With harmonic transition-state theory on RPBE//rev-vdW-DF2, we obtain for the reaction CHCC* → CH* + C2* on Si-terminated CoSi2(111) precovered with 8.1 O per nm² (1.12 nm² cell) (remark: the surface itself rearranges; the layer rearranges into a lower form than its reference; an adsorbed state may be short-lived; the layer has a lower arrangement that the search missed; the barrier may be too high, as the path starts above the reactants' lowest state; counts from the reactant's rearranged layer; the top may be too high, as its layer is in a higher form than the reactant's; the search may have missed a lower arrangement of the layer; may include a further rebuilding of the surface) a log10(k$_{1}$/s⁻¹), forward step, T = 200 °C of -5.3, a log10(k$_{1}$/s⁻¹), forward step, T = 300 °C of -2.1, a log10(k$_{1}$/s⁻¹), forward step, T = 400 °C of 0.1 and a log10 of the reverse rate constant in s⁻¹ at 300 °C, per site at unit coverages of 8.3. With r²SCAN+rVV10, we obtain for the band of the Si-O stretch of OH bonded to Hf and Si (mixed with the motion of the slab's own bonds; one mode per cell) at the reacting site after the step O-H* + Hf(OMe)4 → O-Hf(OMe)3* + MeOH on Q³ α-cristobalite SiO$_{2}$(101) surface (4.9 SiOH nm⁻²) (cell area 1.6 nm²) (remark: not checked against measurements; the product may have lower forms) an I$_{IR}$ per cell (E ⊥ surface) of 54 km/mol. With r²SCAN+rVV10, we obtain for 4H hexagonal LaErO3 (stress-free) (remark: not checked against measurements; the 4H hexagonal cell is probably only metastable; the 4H hexagonal cell is partly reconstructed; the 4H hexagonal cell's phonons weren't tested) an excess energy over the perovskite form of 430.3 meV per formula unit. Calculations on gaseous IrFCl (name: chlorofluoroiridium) with r²SCAN-D4//ωB97X-D3(BJ) (remark: the doublet is spin-contaminated, so the true gap may differ much) yield a ΔE$_{elec}$ (doublet − quartet) of 0.53 eV. With HSE06-D3(BJ)//r²SCAN+rVV10 with a ωB97M-V cluster correction, we obtain for the etch step (*GeH)(*Si)2Si(OH) + H2O(g) → (*Si)2Si(OH)2 + *GeH2 (H2O breaking the Si-Ge dimer bond) on H-terminated Si$_{0.5}$Ge$_{0.5}$(100)-(2×1) with one H per dimer atom (Si site with initial bond lengths Si–O 1.66 Å, Si–Si 2.35 and 2.36 Å, Si–Ge 2.47 Å, cleavage of the 2.47 Å bond, 1.22 nm² surface cell) (remark: r2SCAN+rVV10 missed its lab check on barriers; one random arrangement of the alloy) an E$_{act}$ (adsorbed reactants → TS) of 1.16 eV, a saddle-point energy relative to the separated-reactant asymptote of 0.76 eV and a back-reaction barrier of 1.81 eV. With HSE06 ΔSCF on r²SCAN geometries, we obtain for an O atom (neighbours Ga at 1.91 Å (which has 5 O), In at 2.11 Å (5 O), In at 2.15 Å (6 O); 2.41 Å from the defect) at an O vacancy (charge 0; the missing O was bonded to 1 In and 3 Ga; nearest metals Ga at 1.8 Å, Ga at 2.3 Å, Ga at 2.3 Å, In at 2.4 Å and Ga at 3.6 Å) in glassy InGaZnO$_{4}$ (remark: not checked against measurements; a learned potential made the glass; it may ionize in a larger cell) an O 1s binding energy relative to the average for oxygen in the defect-free film of -0.56 eV. Calculations on the reaction LuOCl(g) → LuO(g) + Cl(g) with ωB97M-V//ωB97X-D3(BJ) (remark: not checked against measurements) yield a bond dissociation energy D_0 of 4.55 eV. With rev-vdW-DF2 with HSE06 band edges, we obtain for F$_\text{O}$ in ferroelectric lithium niobate (space group R3c) (chemical potentials referenced to the elemental phases) (remark: not checked against measurements) a defect formation energy with E$_{F}$ halfway between the VBM and CBM of -1.60 eV and an energetically most favorable charge state, Fermi level halfway between VBM and CBM of 1 e. Calculations on the gas-phase DI channel e⁻ + YOF → 2e⁻ + YF⁺ + O with r²SCAN-D4//ωB97X-D3(BJ) (remark: not checked against measurements) yield a thermodynamic threshold energy at 0 K of 12.90 eV. With binary-encounter-Bethe (BEB) theory on Hartree-Fock orbitals with an ωB97M-V threshold, we obtain for gaseous MgF2 (name: magnesium difluoride) (remark: not checked against measurements; its ionization threshold is unsure; may be too high, from the shift of the highest orbital) a σ$_{ion}$ (total, electron impact, 15 eV) of 0.227 Å², a σ$_{ion}$ (total, electron impact, 20 eV) of 1.14 Å², a σ$_{ion}$ (total, electron impact, 30 eV) of 2.56 Å², a σ$_{ion}$ (total, electron impact, 50 eV) of 3.93 Å², a σ$_{ion}$ (total, electron impact, 70 eV) of 4.46 Å² and a σ$_{ion}$ (total, electron impact, 100 eV) of 4.64 Å². Calculations on the reaction Hf(NMe2)4 → C8H23HfN4* + H* (by C-H scission; Hf(NMe2)4 = tetrakis(dimethylamido)hafnium) on bare WC(0001), ending in W (0.88 nm² cell, gas at 10 Pa) with transition-state theory on r²SCAN+rVV10 (remark: this method missed its lab check on sticking probabilities; crowded by its periodic images) yield a log₁₀ of the net reaction rate per surface site (s⁻¹) at 150 °C, side reactions ignored of 4.1, a log₁₀ of the net reaction rate per surface site (s⁻¹) at 250 °C, side reactions ignored of 4.1, a log₁₀ of the net reaction rate per surface site (s⁻¹) at 350 °C, side reactions ignored of 4.0 and a log₁₀ of the net reaction rate per surface site (s⁻¹) at 450 °C, side reactions ignored of 4.0. Calculations on Ru at the Σ9 (221)[1-10] symmetric tilt grain boundary in fcc Cu (substituting for Cu, 2.61 solute atoms per nm²) with LAK + Landauer transport (remark: the same calculation in r2SCAN missed its lab check on pure metals' clean boundaries; the solute hardly binds there; the solute's site lies off the boundary plane; may not be converged) yield an additional specific resistance due to the solute of 0.35 fΩ m², a RA product of 0.605 fΩ m², a mean electron reflectivity of 40.8 % and an areal Landauer conductance of 0.6741 ×10¹⁵ S/m². Calculations on the F_O defect in a-In-Ga-Zn-O with a cation ratio of In:Ga:Zn = 1:2:1 (O site originally coordinated by two Ga (1.95, 1.98 Å), one Zn (2.03 Å) and one In (2.16 Å)) with HSE06 (relaxed in HSE06) (remark: a learned potential made the glass; not checked against measurements; one site in one model; includes a lasting rearrangement of the glass) yield an incorporation energy of ½F$_{2}$ into the O vacancy (initial charge 0, final charge +1, Fermi energy at the CBM, negative if exothermic) of -4.29 eV and an incorporation energy of ½F$_{2}$ into the O vacancy (initial charge +2, final charge +1, Fermi energy at the CBM, negative if exothermic) of -4.77 eV. With RPBE//r²SCAN+rVV10, we obtain for the reaction Si2H6(g) + H* → SiH3* + SiH4(g) (exchange with a surface group; the molecule's Si atom gives one of its own H atoms to the leaving group, and takes the surface's) at a surface Si atom at a step's edge on H-covered Si(001)-2×1 with unrebonded SB steps (4.73 nm² cell) (remark: not checked against measurements) a barrier height referenced to the adsorbed state of 1.77 eV, a ΔE$_{TS}$ with reactants at infinite separation as reference of 1.97 eV, a backward barrier from the adsorbed products of 1.63 eV and an overall energy barrier including desorption (largest rise from any state to a later one) of 1.97 eV. Calculations on the Si primary knock-on atom (PKA) in Si$_{3}$N$_{4}$ (silicon nitride) (β-Si$_{3}$N$_{4}$ structure, PKA coordinated by 4 N, 182-atom supercell, 0 K, recoil toward a bonded neighbor ~3° off that bond axis, 3° from the direction to a bonded atom, 90° from the c axis, impact parameter 0.1 Å with the N atom 1.7 Å ahead, single trajectory at a PKA energy of 22.6 eV) with r²SCAN molecular dynamics yield a PKA displacement at t = 3.61 fs of 0.43 Å, a PKA displacement at t = 5.45 fs of 0.60 Å, a PKA displacement at t = 7.47 fs of 0.72 Å, a PKA displacement at t = 10.97 fs of 0.81 Å, a PKA displacement at t = 16.29 fs of 0.84 Å and a PKA displacement at t = 24.18 fs of 0.76 Å. Calculations on the gas-phase reaction Bi(nPr)3 → Bi(nPr)2 + nPr with CCSD(T)//PBE0-D3(BJ) (remark: not checked against measurements) yield a BDE at 298 K of 207.6 kJ mol⁻¹. With harmonic transition-state theory on RPBE//rev-vdW-DF2, we obtain for the reaction cyclo[CCCHCHCH]* → CHCHCHCC* on Ni/Si-terminated NiSi(111) precovered with 13.0 Si per nm² (surface cell area 1.16 nm²) (remark: the surface itself rearranges) a log10(k$_{1}$/s⁻¹), forward step, T = 200 °C of -9.8, a log10(k$_{1}$/s⁻¹), forward step, T = 300 °C of -5.8, a log10(k$_{1}$/s⁻¹), forward step, T = 400 °C of -3.0 and a log10 of the reverse rate constant in s⁻¹ at 300 °C of 4.1. With DFT (r2SCAN), we obtain for the recoil ejection of F from the surface of fluorinated α-Al2O3(0001), with 5.1 terminal F and 5.1 bridging F per nm² (kick along the outward normal to the F atom, which has 1 F-Al bond to the surface and is outermost, 1.37 nm² cell at 0 K) a F–Al bond length to the surface before the recoil of 1.63 Å, a net Bader charge of the kicked fluorine atom prior to recoil of -0.83 e and a mean Bader charge ⟨q_Al⟩ of its bonding partners before the recoil of 2.50 e. Calculations on ZrCp(NMe2)3 adsorbed on bare Cu2O(111) (non-dissociative adsorption, θ = 0.81 nm⁻²) with r²SCAN+rVV10 (remark: partly dissociated, with a bond stretched by over 18%; distant slab atoms move, so it may depend on the cell's size; the surface is metastable, as it has a lower form) yield a d$_{min}$(Zr_ads-O_surf) of 2.11 Å, a d$_{min}$(N_ads-Cu_surf) of 1.96 Å, a largest adsorption-induced change in Zr-N bond length of 0.386 Å, a largest adsorption-induced change in Zr-C bond length of 0.123 Å and a largest adsorption-induced change in C-N bond length of 0.037 Å. Calculations on the gas-phase dissociation GaMe2(PH3)⁺ → GaMe(PH3) + CH3⁺ with ωB97M-V//ωB97X-D3(BJ) (remark: not checked against measurements) yield a dissociation energy (T = 0 K) of 6.05 eV. Calculations on a 3-atom Pt cluster on Al(111) (lowest form found, unreacted with the surface) with r²SCAN+rVV10 (remark: this method missed its lab check) yield an energy per atom to break the cluster up completely into isolated adatoms on the surface of 0.16 eV, an adatom detachment energy (one atom, final state an isolated adatom) of 0.37 eV, a formation energy per atom with respect to bulk metal of -0.47 eV and an average energy per atom needed to remove all atoms of the cluster from the surface to vacuum as free atoms of 6.58 eV. With r²SCAN-D4//ωB97X-D3(BJ), we obtain for the gas-phase oxidative addition of Si$_{2}$H$_{6}$ to IrCl(CO)$_{3}$ to form Ir(SiH$_{3}$)$_{2}$Cl(CO)$_{3}$ (remark: the same calculation in ωB97M-V missed its lab check on activation energies) an activation enthalpy at 298 K relative to the separated reactants on the singlet surface of 34.8 kJ mol⁻¹. With transition-state theory on r²SCAN-D4//PBE0-D3(BJ), we obtain for the gas-phase reaction Sb(OiPr)3 → Sb(OH)(OiPr)2 + propene (remark: not checked against measurements) a log10 of the high-pressure-limit unimolecular rate constant k∞ in s⁻¹ at 200 °C of -11.1, a log10 of the high-pressure-limit unimolecular rate constant k∞ in s⁻¹ at 300 °C of -6.7 and a log10 of the high-pressure-limit unimolecular rate constant k∞ in s⁻¹ at 400 °C of -3.7. With DFT (PBEsol), we obtain for MgO (magnesium oxide) (space group Fm$\bar{3}$m) (sheared along [1$\bar{1}$0] on (110), cell otherwise free to relax) (remark: not checked against measurements; in r2SCAN an instability sets in before the peak) a γ$_{eng}$ at τ$_{peak}$ of 28 %. Calculations on an SnS-type monolayer of SnTe (at +2% strain along the armchair axis with the other axis held, relaxed from a polar start) with DFT (PBEsol) (remark: not checked against measurements) yield a σ_2D along the armchair direction (tensile > 0) of 0.77 N/m and a zigzag-direction 2D stress (positive in tension) of 0.45 N/m. Calculations on a Mg$_\text{Ga}$-H$_\text{i}$ pair in monoclinic gallium oxide (most stable configuration of each charge state) with DD-r²SCAN (remark: not checked against measurements) yield a (+/0) defect level above the top of the valence band of 1.26 eV, a pressure derivative of the (+1/0) level position above the valence-band maximum of -9 meV/GPa and a pressure coefficient of E$_{C}$ − ε(+1/0) of 54 meV/GPa. Calculations on the gas-phase EI fragmentation pathway Sb(SH)$_{3}$ + e⁻ → [Sb(SH)$_{2}$]⁺ + SH + 2e⁻ with r²SCAN-D4//ωB97X-D3(BJ) (remark: not checked against measurements) yield a thermodynamic threshold energy at 0 K of 9.76 eV. With ωB97M-V//r²SCAN+rVV10, we obtain for the reaction O-H* + HfCp(OMe)3 → O-Hf(C5H5)(OMe)2* + MeOH (HfCp(OMe)3 = (cyclopentadienyl)trimethoxohafnium) on hydroxylated monoclinic ZrO$_{2}$ ($\bar{1}$11) surface with a bridging OH density of 4.5 nm⁻² (1.33 nm² supercell) (remark: r2SCAN+rVV10 missed its lab check on barriers; a lower path may exist; includes a rearrangement of the surface) a surface reaction barrier starting from the adsorbed state of 1.21 eV. With scalar-relativistic PBE0, we obtain for the isolated neutral P–Cr diatomic system (lowest electronic state found, relative to the separated-atom limit) (remark: not checked against measurements) a two-body interaction energy at 0.2 Å separation of 6982.4 eV, a two-body interaction energy at 0.25 Å separation of 4472.4 eV, a two-body interaction energy at 0.3 Å separation of 2963.4 eV, a two-body interaction energy at 0.35 Å separation of 2008.6 eV, a two-body interaction energy at 0.4 Å separation of 1410.2 eV and a two-body interaction energy at 0.45 Å separation of 1023.1 eV. Calculations on epitaxial Os strained to the in-plane lattice of Nb(110) (2 atomic layers thick) with r²SCAN+rVV10 (remark: a stack has a lower form in a 2×2 cell) yield an electronic work function (EWF) of 5.02 eV, a min. distance, first deposited layer to substrate niobium atoms of 2.67 Å, a q$_{Bader}$ per atom (first layer) of -0.38 e, a magnitude of the Hirshfeld spin population N↑ − N↓ per atom in the top layer of 0.00 Bohr magnetons and an ε$_{d}$ − E$_{F}$ (top layer) of -1.56 eV. With vdW-DF2, we obtain for SiCl4 adsorbed on θ-TaN(0001), with a full layer of NH in the places of the next N (coverage 1.12 per nm², intact) (remark: not checked against measurements; an idealized termination) an adsorption energy E$_{ads}$ (negative = exothermic) of -0.40 eV. Calculations on the aqueous cleavage of the Ge-H bond of GeH(GeH3)2-H (a cluster model of germanium) by water (helped by ethylenediamine) (3 further explicit waters, etchant at 1 mol/L, associative path) with ωB97M-V/SMD//B3LYP-D4 (remark: this method missed its lab check; rough, as its top isn't a saddle; ωB97M-V's barriers for Ge and SiGe are far above those from measured etch rates) yield a maximum Gibbs energy rise from the reactants or any minimum to a later transition state at 25 °C of 148.6 kJ mol⁻¹, a log10 of the Eyring rate constant per bond (s⁻¹) at 25 °C and 1 M etchant of -13.2 and a log_10 of the per-bond second-order Eyring rate constant (M⁻¹ s⁻¹) at 25 °C in the dilute limit of -13.2.